Calculated properties

When a complex of hydrogen with silicon-site carbon close to where Si3N4 meets (001)-oriented Si (z = 3.8 Å into Si, with z = 0 at interface 1) is calculated with HSE06 (remark: one site in one model; not checked against measurements), the E(products) − E(reactants) for passivation by atom exchange with molecular H2, with εF at silicon midgap is -0.54 eV. When an O dangling bond (backed by one Si) with added H near the interface of amorphous SiO2 on monolayer MoS2 (1.5 Å into the amorphous SiO2 from interface 1) is calculated with HISS (remark: one site in one model; a lower structure may be missing; the same calculation in HSE06 missed its lab check), the passivation reaction energy (negative = exothermic) with H2 molecules as the reservoir, EF at mid-gap of monolayer MoS2 is -2.38 eV. We ran HSE06 on Ti on Si's site with added H near the interface of nitrided SiO2 on the polar faces of 4H-SiC (3.1 Å into 4H-SiC from interface 1, Si face (0001) of 4H-SiC against nitrided SiO2) (remark: one site in one model; its depth differs with its charge; not checked against measurements) and found that its energy change on passivation with the atomic chemical potential set by H2 molecules and the Fermi level at the center of the 4H-SiC bandgap (negative if energy is released) is 0.29 eV. When an O vacancy with added 2 H near the interface of SiO2 on the polar faces of GaN (1.4 Å into the amorphous SiO2 from interface 2, the N face, (000-1), of GaN against SiO2) is calculated with r²SCAN (remark: one site in one model; includes a wider rearrangement of the stack; not checked against measurements), the passivation reaction energy Er (products minus reactants) using H2 molecules as the reference, with the Fermi level halfway between the GaN band edges is 0.07 eV. We ran HISS on an O dangling bond (backed by two Hf) with added H near the interface of amorphous HfO2 on monolayer WS2 (1.4 Å into the amorphous HfO2 from interface 2) (remark: one site in one model; a lower structure may be missing; not checked against measurements) and found that its passivation reaction energy (negative = exothermic) with H2 molecules as the reservoir, EF at mid-gap of monolayer WS2 is -2.13 eV. When an O vacancy with 2 H atoms added near the interface between orthorhombic Hf0.5Zr0.5O2(100) and amorphous SiO2 (orthorhombic Hf0.5Zr0.5O2 side, distance to interface 1 = 5.9 Å) is calculated with HSE06 (remark: one site in one model; not checked against measurements), the ΔEr of passivation by H2 gas (ΔEr < 0 exothermic), EF = midgap of orthorhombic Hf0.5Zr0.5O2 is -0.34 eV. We ran r²SCAN on O vacancy with 2 added H atoms near the amorphous SiO2/amorphous InGaZnO4 interface (z = 2.2 Å into amorphous InGaZnO4, with z = 0 at interface 2) (remark: one site in one model; the defect moves or rebonds away from this site; an unsure charge correction; a lower structure may be missing; the passivant doesn't stay bonded at the defect; a nearby site is lower; a lower state of another sort isn't counted; includes a wider rearrangement of the stack; not checked against measurements) and found that its reaction energy of passivation with H2 as the atomic reservoir, EF at midgap of amorphous InGaZnO4 (negative if exothermic) is -3.07 eV. We ran r²SCAN on a Si dangling bond (backed by two Si and one Ge) with added H near the interface of nitrided SiO2 on Si0.75Ge0.25(110) strained to Si (0.7 Å into the Si0.75Ge0.25 from interface 1) (remark: one site in one model; a lower structure may be missing; the same calculation in HSE06 missed its lab check) and found that its passivation reaction energy Er (products minus reactants) using H2 molecules as the reference, with the Fermi level halfway between the Si0.75Ge0.25 band edges is -1.10 eV. We ran r²SCAN on Zn-site W with added H close to the a-Al2O3/a-InGaZn4O7 interface (z = 0.0 Å into amorphous Al2O3, with z = 0 at interface 1) (remark: one site in one model; the passivant doesn't stay bonded at the defect; its depth differs with its charge; not checked against measurements) and found that its reaction energy of passivation with H2 as the atomic reservoir, EF at midgap of amorphous InGaZn4O7 (negative if exothermic) is -0.72 eV. When a Se vacancy–H complex near the amorphous Al2O3/monolayer WSe2 interface (d = 1.6 Å from interface 1 into ML WSe2) is calculated with HSE06+D3(BJ) (remark: one site in one model; includes a wider rearrangement of the stack; the passivant doesn't stay bonded at the defect; the defect moves or rebonds away from this site; its depth differs with its charge; not checked against measurements), the passivation reaction energy (negative = exothermic) with H2 molecules as the reservoir, EF at mid-gap of monolayer WSe2 is -0.60 eV. We ran HISS on V_O + H near the Si4O5N2/Si(001) interface (z = 1.5 Å into amorphous Si4O5N2, with z = 0 at interface 1) (remark: one site in one model; the passivant doesn't stay bonded at the defect; not checked against measurements) and found that its E(products) − E(reactants) for passivation by atom exchange with molecular H2, with εF at silicon midgap is 0.27 eV. We ran HISS on P on Si's site with added H near the HfO2/SiO2/Si0.75Ge0.25(001) interface, with Si0.75Ge0.25 strained to Si (2.1 Å into the Si0.75Ge0.25 from interface 1, its upper (001) face against SiO2) (remark: one site in one model; includes a wider rearrangement of the stack; not checked against measurements) and found that its passivation reaction energy Er (products minus reactants) using H2 molecules as the reference, with the Fermi level halfway between the Si0.75Ge0.25 band edges is -0.79 eV. We ran HSE06 on Al-site La with added H close to the a-Al2O3/a-InGaZnO4 interface (z = 1.1 Å into amorphous Al2O3, with z = 0 at interface 1) (remark: one site in one model; includes a wider rearrangement of the stack; not checked against measurements) and found that its reaction energy of passivation with H2 as the atomic reservoir, EF at midgap of amorphous InGaZnO4 (negative if exothermic) is -2.11 eV. When V_O + H near the HfO2/Ge(001) interface (0.4 Å inside the amorphous HfO2 layer from interface 1, the top (001) Ge face) is calculated with r²SCAN (remark: one site in one model; the passivant doesn't stay bonded at the defect; includes a wider rearrangement of the stack; not checked against measurements), the E(products) − E(reactants) for passivation by atom exchange with molecular H2, with εF at germanium midgap is -0.89 eV. We ran r²SCAN on a Si vacancy with added 3 H near the interface of pseudomorphic Si0.5Ge0.5 on Si(001) (3.4 Å into the Si from interface 1) (remark: one site in one model; not checked against measurements) and found that its passivation reaction energy Er (products minus reactants) using H2 molecules as the reference, with the Fermi level halfway between the Si0.5Ge0.5 band edges is -1.89 eV. We ran r²SCAN on a Ge dangling bond (backed by three Ge) with added H near the interface of GeO2 on Ge(110) (0.9 Å into the Ge from interface 1) (remark: one site in one model; a lower structure may be missing; not checked against measurements) and found that its E(products) − E(reactants) for passivation by atom exchange with molecular H2, with εF at germanium midgap is -0.56 eV. We ran HISS on N on Si's site with added H near the interface of nitrided SiO2 on Si(001) (z = 4.2 Å into Si, with z = 0 at interface 1) (remark: one site in one model; not checked against measurements) and found that its E(products) − E(reactants) for passivation by atom exchange with molecular H2, with εF at silicon midgap is -0.99 eV. When the oxygen-vacancy–hydrogen complex near the interface of m-HfO2(001) grown on a-SiO2 (within monoclinic HfO2, 1.5 Å away from interface no. 1) is calculated with HSE06 (remark: one site in one model; the defect moves or rebonds away from this site; the passivant doesn't stay bonded at the defect; its depth differs with its charge; not checked against measurements), the passivation reaction energy (negative if exothermic) exchanging atoms with H2 molecules (Fermi level at mid-gap of monoclinic HfO2) is 0.06 eV. We ran HSE06 on Si on Ga's site with added H near the interface of Si3N4 on the polar faces of GaN (0.8 Å into the GaN from interface 1, the Ga face, (0001), of GaN against Si3N4) (remark: one site in one model; its depth differs with its charge; not checked against measurements) and found that its passivation reaction energy Er (products minus reactants) using H2 molecules as the reference, with the Fermi level halfway between the GaN band edges is -0.90 eV.